- Ca2PdZn (P21/m): r2SCAN unscreened plasma energy of free electrons 4.46 eV, least unscreened plasma energy over polarisations 3.45 eV, lowest plasmon 8.61 eV, plasmonic quality −ε1/ε2 at 633 nm 0.70, sunlight absorbed by an opaque piece 34 %, daylight through a 10 nm film 41 %